Mg8NiIn2 (Immm) / r2SCAN / electric field gradient Vzz at Ni: -2.20 ×10²¹ V/m² / asymmetry parameter η of the Ni EFG tensor: 0.79 / size of the Ni NMR quadrupolar coupling CQ: 8.63 MHz / position of the highest-frequency peak in the nickel NQR spectrum: 4.75 MHz / electric field gradient Vzz at In: -4.03 ×10²¹ V/m² / asymmetry parameter η of the In EFG tensor: 0.02
Ba2SnGeSe5 (Cmc21) / r2SCAN+rVV10 / electric field gradient Vzz at Sn: -9.00 ×10²¹ V/m² / asymmetry parameter η of the Sn EFG tensor: 0.11 / electric field gradient Vzz at Ge: -4.81 ×10²¹ V/m² / asymmetry parameter η of the Ge EFG tensor: 0.96 / size of the Ge NMR quadrupolar coupling CQ: 22.8 MHz / position of the highest-frequency peak in the germanium NQR spectrum: 3.50 MHz
Ga₃Sr₃Ge₂ (Cmcm) / r2SCAN / electric field gradient Vzz at Ge: -7.75 ×10²¹ V/m² / asymmetry parameter η of the Ge EFG tensor: 0.19 / size of the Ge NMR quadrupolar coupling CQ: 36.7 MHz / position of the highest-frequency peak in the germanium NQR spectrum: 6.10 MHz
ZrF4 (P42/m) / r2SCAN / electric field gradient Vzz at Zr: -4.23 ×10²¹ V/m² / asymmetry parameter η of the Zr EFG tensor: 0.80 / size of the Zr NMR quadrupolar coupling CQ: 18.0 MHz / position of the highest-frequency peak in the zirconium NQR spectrum: 4.92 MHz
Ag₅Y (F4̄3m) / r2SCAN / electric field gradient Vzz at Y: 0.00 ×10²¹ V/m²
C7H6Cl2N2O (P21/c) / r2SCAN+rVV10 / electric field gradient Vzz at O: -14.1 ×10²¹ V/m² / asymmetry parameter η of the O EFG tensor: 0.41 / size of the O NMR quadrupolar coupling CQ: 8.73 MHz / position of the highest-frequency peak in the oxygen NQR spectrum: 2.54 MHz
Ba₃Ge₂As₄ (C2/c) / r2SCAN+rVV10 / electric field gradient Vzz at Ge: 8.79 ×10²¹ V/m² / asymmetry parameter η of the Ge EFG tensor: 0.87 / size of the Ge NMR quadrupolar coupling CQ: 41.7 MHz / position of the highest-frequency peak in the germanium NQR spectrum: 6.49 MHz
InNi₂Ca₂ (C2/c) / r2SCAN / electric field gradient Vzz at Ca: 2.38 ×10²¹ V/m² / asymmetry parameter η of the Ca EFG tensor: 0.77 / size of the Ca NMR quadrupolar coupling CQ: 2.34 MHz / position of the highest-frequency peak in the calcium NQR spectrum: 0.471 MHz / electric field gradient Vzz at Ni: 0.73 ×10²¹ V/m² / asymmetry parameter η of the Ni EFG tensor: 0.40
AlGaBeSe₄ (I4̄) / r2SCAN / electric field gradient Vzz at Be: -0.041 ×10²¹ V/m² / asymmetry parameter η of the Be EFG tensor: 0.00 / size of the Be NMR quadrupolar coupling CQ: 0.053 MHz / position of the highest-frequency peak in the beryllium NQR spectrum: 0.026 MHz / electric field gradient Vzz at Ga: 0.104 ×10²¹ V/m² / asymmetry parameter η of the Ga EFG tensor: 0.00
VCeAsO (P4/nmm) / r2SCAN / electric field gradient Vzz at V: 1.52 ×10²¹ V/m² / asymmetry parameter η of the V EFG tensor: 0.62 / size of the V NMR quadrupolar coupling CQ: 1.92 MHz / position of the highest-frequency peak in the vanadium NQR spectrum: 0.394 MHz / electric field gradient Vzz at As: -3.08 ×10²¹ V/m² / asymmetry parameter η of the As EFG tensor: 0.36
PuCoSrO₆ (P3̄1c) / r2SCAN+U / electric field gradient Vzz at Sr: -7.45 ×10²¹ V/m² / asymmetry parameter η of the Sr EFG tensor: 0.00 / size of the Sr NMR quadrupolar coupling CQ: 55.0 MHz / position of the highest-frequency peak in the strontium NQR spectrum: 9.16 MHz / electric field gradient Vzz at Co: -1.59 ×10²¹ V/m² / asymmetry parameter η of the Co EFG tensor: 0.00
CdHg₂SrF₈ (I4̄m2) / r2SCAN / electric field gradient Vzz at F: -3.86 ×10²¹ V/m² / asymmetry parameter η of the F EFG tensor: 0.19
LiInSi2O6 (C2/c) / r2SCAN / electric field gradient Vzz at Li: -0.24 ×10²¹ V/m² / asymmetry parameter η of the Li EFG tensor: 0.16 / size of the Li NMR quadrupolar coupling CQ: 0.231 MHz / position of the highest-frequency peak in the lithium NQR spectrum: 0.116 MHz / electric field gradient Vzz at In: -3.04 ×10²¹ V/m² / asymmetry parameter η of the In EFG tensor: 0.67
InMgSc₂ (Cmcm) / r2SCAN / electric field gradient Vzz at Sc: -0.87 ×10²¹ V/m² / asymmetry parameter η of the Sc EFG tensor: 0.51 / size of the Sc NMR quadrupolar coupling CQ: 4.62 MHz / position of the highest-frequency peak in the scandium NQR spectrum: 0.964 MHz / electric field gradient Vzz at Mg: 0.39 ×10²¹ V/m² / asymmetry parameter η of the Mg EFG tensor: 0.37
PtPdSr₂N₂ (Pmmm) / r2SCAN / electric field gradient Vzz at Sr: -4.02 ×10²¹ V/m² / asymmetry parameter η of the Sr EFG tensor: 0.55 / size of the Sr NMR quadrupolar coupling CQ: 29.6 MHz / position of the highest-frequency peak in the strontium NQR spectrum: 4.82 MHz
Sn₂AlTlF₈ (P1̄) / r2SCAN / electric field gradient Vzz at Tl: 10.2 ×10²¹ V/m² / asymmetry parameter η of the Tl EFG tensor: 0.28 / electric field gradient Vzz at Al: -0.85 ×10²¹ V/m² / asymmetry parameter η of the Al EFG tensor: 0.72 / size of the Al NMR quadrupolar coupling CQ: 3.01 MHz / position of the highest-frequency peak in the aluminum NQR spectrum: 0.834 MHz
Au₃Na₂Si₂ (C2/m) / r2SCAN / electric field gradient Vzz at Na: -0.29 ×10²¹ V/m² / asymmetry parameter η of the Na EFG tensor: 0.50 / size of the Na NMR quadrupolar coupling CQ: 0.740 MHz / position of the highest-frequency peak in the sodium NQR spectrum: 0.385 MHz / electric field gradient Vzz at Si: 1.00 ×10²¹ V/m² / asymmetry parameter η of the Si EFG tensor: 0.23
TaGa2Al (I4/mmm) / r2SCAN / electric field gradient Vzz at Ta: -13.8 ×10²¹ V/m² / asymmetry parameter η of the Ta EFG tensor: 0.00 / size of the Ta NMR quadrupolar coupling CQ: 1058 MHz / position of the highest-frequency peak in the tantalum NQR spectrum: 227 MHz / electric field gradient Vzz at Ga: -3.97 ×10²¹ V/m² / asymmetry parameter η of the Ga EFG tensor: 0.00
GeS (P3m1) / r2SCAN+rVV10 / electric field gradient Vzz at Ge: -10.1 ×10²¹ V/m² / asymmetry parameter η of the Ge EFG tensor: 0.00 / size of the Ge NMR quadrupolar coupling CQ: 47.9 MHz / position of the highest-frequency peak in the germanium NQR spectrum: 7.98 MHz / electric field gradient Vzz at S: -3.62 ×10²¹ V/m² / asymmetry parameter η of the S EFG tensor: 0.00
Ca2NiZn3Ge4 (P-4m2) / r2SCAN / electric field gradient Vzz at Ca: 0.77 ×10²¹ V/m² / asymmetry parameter η of the Ca EFG tensor: 0.78 / size of the Ca NMR quadrupolar coupling CQ: 0.761 MHz / position of the highest-frequency peak in the calcium NQR spectrum: 0.152 MHz / electric field gradient Vzz at Ni: 0.86 ×10²¹ V/m² / asymmetry parameter η of the Ni EFG tensor: 0.00
Al₂Cu₂Pd₂ZrHf (P4̄m2) / r2SCAN / electric field gradient Vzz at Cu: 0.38 ×10²¹ V/m² / asymmetry parameter η of the Cu EFG tensor: 0.89 / size of the Cu NMR quadrupolar coupling CQ: 2.05 MHz / position of the highest-frequency peak in the copper NQR spectrum: 1.15 MHz
ThLiAsO (P4/nmm) / r2SCAN / electric field gradient Vzz at Li: -0.047 ×10²¹ V/m² / asymmetry parameter η of the Li EFG tensor: 0.00 / size of the Li NMR quadrupolar coupling CQ: 0.045 MHz / position of the highest-frequency peak in the lithium NQR spectrum: 0.023 MHz / electric field gradient Vzz at Th: 23.0 ×10²¹ V/m² / asymmetry parameter η of the Th EFG tensor: 0.00
Zn₃AgSc₂ (Fmmm) / r2SCAN / electric field gradient Vzz at Ag: 13.5 ×10²¹ V/m² / asymmetry parameter η of the Ag EFG tensor: 0.02
AlPtMgBa (R3m) / r2SCAN / electric field gradient Vzz at Ba: -8.65 ×10²¹ V/m² / asymmetry parameter η of the Ba EFG tensor: 0.00 / size of the Ba NMR quadrupolar coupling CQ: 49.4 MHz / position of the highest-frequency peak in the barium NQR spectrum: 24.7 MHz / electric field gradient Vzz at Mg: 2.95 ×10²¹ V/m² / asymmetry parameter η of the Mg EFG tensor: 0.00
V₄RbCl₁₁ (Pmma) / r2SCAN+U+rVV10 / electric field gradient Vzz at Rb: -0.16 ×10²¹ V/m² / asymmetry parameter η of the Rb EFG tensor: 0.30 / size of the Rb NMR quadrupolar coupling CQ: 0.501 MHz / position of the highest-frequency peak in the rubidium NQR spectrum: 0.254 MHz
PdTi2S4 (C2/m) / r2SCAN / electric field gradient Vzz at Ti: -1.05 ×10²¹ V/m² / asymmetry parameter η of the Ti EFG tensor: 0.27 / size of the Ti NMR quadrupolar coupling CQ: 6.25 MHz / position of the highest-frequency peak in the titanium NQR spectrum: 1.33 MHz
Ga₂Pd₈Se (C2/m) / r2SCAN / electric field gradient Vzz at Ga: 0.99 ×10²¹ V/m² / asymmetry parameter η of the Ga EFG tensor: 0.60 / size of the Ga NMR quadrupolar coupling CQ: 4.08 MHz / position of the highest-frequency peak in the gallium NQR spectrum: 2.16 MHz / electric field gradient Vzz at Se: -3.41 ×10²¹ V/m² / asymmetry parameter η of the Se EFG tensor: 0.78
SrSeF₆ (R3̄m) / r2SCAN / electric field gradient Vzz at F: 12.8 ×10²¹ V/m² / asymmetry parameter η of the F EFG tensor: 0.36
AmAl₂Te₄ (P4/nbm) / r2SCAN+rVV10 / electric field gradient Vzz at Te: -23.3 ×10²¹ V/m² / asymmetry parameter η of the Te EFG tensor: 0.50
AgZr₃ (Imm2) / r2SCAN / electric field gradient Vzz at Ag: 7.08 ×10²¹ V/m² / asymmetry parameter η of the Ag EFG tensor: 0.49
SnZrS₂ (P6₃/mmc) / r2SCAN / electric field gradient Vzz at Zr: -4.88 ×10²¹ V/m² / asymmetry parameter η of the Zr EFG tensor: 0.00 / size of the Zr NMR quadrupolar coupling CQ: 20.8 MHz / position of the highest-frequency peak in the zirconium NQR spectrum: 6.23 MHz / electric field gradient Vzz at Sn: 12.6 ×10²¹ V/m² / asymmetry parameter η of the Sn EFG tensor: 0.00
Ni5GeP (P4/mmm) / r2SCAN / electric field gradient Vzz at Ge: -0.61 ×10²¹ V/m² / asymmetry parameter η of the Ge EFG tensor: 0.00 / size of the Ge NMR quadrupolar coupling CQ: 2.88 MHz / position of the highest-frequency peak in the germanium NQR spectrum: 0.479 MHz / electric field gradient Vzz at P: 1.84 ×10²¹ V/m² / asymmetry parameter η of the P EFG tensor: 0.00